Calculated properties

[r²SCAN] strontium zinc antimonide SrZn2Sb2 (P-3m1), (11-20)-oriented surface, 4.5 Å thick: electron affinity = 2.93 eV